Computed values

Calculations on hexagonal Cs-Ba-Bi compound CsBaBi (P6$_{3}$/mmc) with r2SCAN+rVV10 yield a density of 6.15 g/cm³, an energy above competing phases of -43 meV/atom and a cohesive energy of 2.79 eV/atom.
Calculations on tetragonal Ba-Al compound Ba$_{3}$Al$_{4}$ (I4/mmm) with r²SCAN yield a density of 3.59 g/cm³, an energy above competing phases of 78 meV/atom, a cohesive energy of 3.14 eV/atom and a states at Fermi level of 0.33 per eV per atom.
Measurements on SrMoO4 (I41/a) find a density of 4.662 g/cm³ (298 K). With r2SCAN+rVV10, we obtain for tetragonal SrMoO$_{4}$ a density of 4.77 g/cm³, an energy above competing phases of -247 meV/atom and a cohesive energy of 6.03 eV/atom.
Calculations on Heusler Pd$_{2}$TiIn with r²SCAN yield a density of 9.51 g/cm³, an energy above competing phases of -26 meV/atom, a cohesive energy of 4.44 eV/atom and a states at Fermi level of 0.84 per eV per atom.
With r²SCAN, we obtain for Cu2GaAlS4 (Pmn21) a density of 3.96 g/cm³, an energy above competing phases of 13 meV/atom and a cohesive energy of 4.08 eV/atom.
Calculations on cubic vanadium manganese phosphide (VMn$_{2}$P) (Fm-3m) with r²SCAN yield a density of 7.53 g/cm³, a cohesive energy of 3.98 eV/atom and a states at Fermi level of 0.21 per eV per atom.
Calculations on CeOF2 (P63/mmc) with r²SCAN yield a density of 6.70 g/cm³, an energy above competing phases of 16 meV/atom and a cohesive energy of 6.02 eV/atom.
With r2SCAN+U, we obtain for monoclinic zinc nickel oxide (ZnNi$_{4}$O$_{5}$) (C2/m) a density of 6.81 g/cm³ and an energy above competing phases of 25 meV/atom.
With r2SCAN+U, we obtain for TlCrF3 (C2221) a density of 6.38 g/cm³ and an energy above competing phases of 69 meV/atom.
Calculations on rhombohedral copper fluoride (CuF$_{3}$) (R-3c) with r²SCAN yield a density of 4.53 g/cm³, an energy above competing phases of -153 meV/atom and a cohesive energy of 3.30 eV/atom.
Calculations on cubic actinium nickel palladium oxide (Ac$_{2}$NiPdO$_{6}$) (Fm-3m) with r2SCAN+U yield a density of 9.41 g/cm³ and an energy above competing phases of 22 meV/atom.
With r²SCAN, we obtain for tetragonal Ba-Pd-Sn compound BaPdSn$_{3}$ (I4mm) a density of 7.29 g/cm³, an energy above competing phases of -55 meV/atom, a cohesive energy of 3.86 eV/atom and a states at Fermi level of 0.35 per eV per atom.
In the lab, CaPdF6 (R-3) shows a density of 3.8 g/cm³ (LiSbF6 type, direct density measurement). Calculations on rhombohedral calcium palladium fluoride (CaPdF$_{6}$) (R-3) with r²SCAN yield a density of 3.80 g/cm³, an energy above competing phases of -84 meV/atom and a cohesive energy of 3.96 eV/atom.
In the lab, KNH2 (P21/m) shows a density of 1.62 g/cm³. With r²SCAN, we obtain for monoclinic KNH$_{2}$ (P2$_{1}$/m) a density of 1.75 g/cm³, an energy above competing phases of -102 meV/atom and a cohesive energy of 3.00 eV/atom.
Calculations on tetragonal cesium gold bromide (Cs$_{2}$AuBr) (P4/mmm) with r2SCAN+rVV10 yield a density of 5.94 g/cm³, an energy above competing phases of 9 meV/atom and a cohesive energy of 2.89 eV/atom.
Experimentally, MnO2 (polianite, P42/mnm) has a density of 4.9 g/cm³. Experimentally, MnO2 (tetragonal, P42/mnm) has a cohesive energy of 4.4716 eV per atom (0 K). Calculations on orthorhombic manganese oxide (MnO$_{2}$) (Pbcn) with r²SCAN yield a density of 5.33 g/cm³ and a cohesive energy of 4.96 eV/atom.
Calculations on NiCrReO6 (P-421m) with r2SCAN+U yield a density of 6.99 g/cm³.
Calculations on rhombohedral Mg-Ru-Sn compound MgRu$_{5}$Sn$_{4}$ (R-3m) with r²SCAN yield a density of 10.39 g/cm³, an energy above competing phases of -1 meV/atom, a cohesive energy of 4.78 eV/atom and a states at Fermi level of 0.27 per eV per atom.
Experiment gives CsYZnSe3 (Cmcm) a density of 4.864 g/cm³ (orthorhombic, single crystal, 153 K, X-ray density). With r2SCAN+rVV10, we obtain for orthorhombic cesium yttrium zinc selenide (CsYZnSe$_{3}$) (Cmcm) a density of 4.90 g/cm³, an energy above competing phases of -27 meV/atom and a cohesive energy of 4.15 eV/atom.
With r²SCAN, we obtain for Ca3CoNi7Cu (R3m) a density of 6.27 g/cm³, an energy above competing phases of 39 meV/atom, a cohesive energy of 4.02 eV/atom and a states at Fermi level of 0.68 per eV per atom.
With r2SCAN+rVV10, we obtain for triclinic zirconium chloride (ZrCl$_{2}$) (P-1) a density of 3.80 g/cm³, an energy above competing phases of 77 meV/atom and a cohesive energy of 4.83 eV/atom.
With r²SCAN, we obtain for rhombohedral lithium aluminum fluoride (Li$_{3}$AlF$_{6}$) (R3) a density of 2.93 g/cm³, an energy above competing phases of -21 meV/atom and a cohesive energy of 4.83 eV/atom.
Calculations on tetragonal EuClF (P4/nmm) with r²SCAN yield a density of 5.88 g/cm³, an energy above competing phases of -54 meV/atom and a cohesive energy of 4.95 eV/atom.
Calculations on hexagonal Au-Tl-In compound Au$_{3}$Tl$_{2}$In (P6$_{3}$/mmc) with r²SCAN yield a density of 13.75 g/cm³, a cohesive energy of 2.86 eV/atom and a states at Fermi level of 0.293 per eV per atom.
Calculations on hexagonal barium aluminum silicide (Ba$_{4}$Al$_{5}$Si$_{3}$) (P-6m2) with r²SCAN yield a density of 3.69 g/cm³, an energy above competing phases of 7 meV/atom, a cohesive energy of 3.76 eV/atom and a states at Fermi level of 0.51 per eV per atom.
With r²SCAN, we obtain for CeAgSi (P63mc) a density of 6.66 g/cm³, an energy above competing phases of -42 meV/atom, a cohesive energy of 4.39 eV/atom and a states at Fermi level of 0.12 per eV per atom.
With r²SCAN, we obtain for monoclinic Sr$_{3}$N$_{2}$Te (P2$_{1}$/c) a density of 4.65 g/cm³, an energy above competing phases of 96 meV/atom, a cohesive energy of 3.95 eV/atom and a states at Fermi level of 0.04 per eV per atom.
Experimentally, Y3Ni2 (P41212) has a density of 5.52 g/cm³ (X-ray density, X-ray diffraction). With r²SCAN, we obtain for orthorhombic Y-Ni compound Y$_{3}$Ni$_{2}$ (Cmmm) (non-spin-polarized) a density of 5.60 g/cm³, a cohesive energy of 4.60 eV/atom and a states at Fermi level of 1.05 per eV per atom.
Calculations on Cs4SiSe4 (I-42m) with PBE yield a density of 2.82 g/cm³ and a cohesive energy of 3.05 eV/atom.
With r²SCAN, we obtain for tetragonal nickel cobalt vanadium sulfide (NiCo$_{2}$VS$_{4}$) (P-42m) a density of 4.01 g/cm³, an energy above competing phases of 53 meV/atom, a cohesive energy of 4.50 eV/atom and a states at Fermi level of 0.25 per eV per atom.
Calculations on triclinic (PH$_{3}$)(HF)$_{2}$ (P1) with r2SCAN+D4 yield a density of 1.28 g/cm³ and an energy above competing phases of 59 meV/atom.
Calculations on Sr4SiI4 (C2/m) with r2SCAN+rVV10 yield a density of 4.07 g/cm³, an energy above competing phases of -19 meV/atom and a cohesive energy of 3.56 eV/atom.